Computed values

Calculations on the (100) surface plane of strontium ruthenium rhodium phosphide (SrRuRhP$_2$) [I$\bar{4}$m2] (5.9 Å film) with DFT-LDA yield a calculated electronic band gap of 0.00 eV.
Calculations on the (10-10) surface of TaNbW4 [P-3m1] (11.7 Å film) with DFT-LDA (remark: doubtful) yield a near-Fermi-level density of states (DOS, window half-width ≈ 0.2 eV) of 0.697 states/eV per atom.
With HSE06 hybrid DFT, we obtain for Sn4Ge4Se3STe4 [Cm] a calculated electronic band gap of 0.80 eV.
Calculations on Nb$_8$Al intermetallic [Fmmm] with DFT (PBEsol) yield a near-Fermi-level density of states (DOS, window half-width ≈ 0.4 eV) of 1.042 states/eV per atom, a modulus of rigidity (Hill average) of 53.53 GPa, a Young's modulus (Voigt–Reuss–Hill average) of 145.8 GPa and a Poisson's ratio (Voigt–Reuss–Hill average) of 0.362.
Calculations on the (11-20) surface of IrCu3 [R-3m] (7.8 Å film) with r2SCAN meta-GGA yield a work function of 4.47 eV.
Calculations on the (110) surface of Zr2CrZn [P4/mmm] (9.2 Å film) with r2SCAN meta-GGA yield a near-Fermi-level density of states (DOS, window half-width ≈ 0.2 eV) of 0.715 states/eV per atom, a spin polarization around the Fermi energy of -48.84 % and a highest spin moment of any atom of 3.386 μ_B.
With HSE06 hybrid DFT, we obtain for the (100) surface plane of SrPdZnSn$_2$ intermetallic [P4/nmm] (9.1 Å film) (remark: doubtful: it includes the strain energy of another functional's geometry) a surface energy σ of 0.81 J m-2.
With HSE06 hybrid DFT, we obtain for a neutral vacancy on the Nb sublattice ($\mathrm{V_{Nb}}$) in niobium molybdenum ruthenium nitride (NbMo$_2$RuN$_4$) [P3m1] (32-atom cell) a near-Fermi-level density of states (DOS, window half-width ≈ 0.4 eV) of 0.369 states/eV per atom.